DFT results

| compound | space group | system | theory | remark | electron work function [eV] |
|---|---|---|---|---|---|
| ScFe4As2 | P4_2/mnm, no. 136 | (100) surface, 6.9 Å film | MGGAC | doubtful | 4.82 |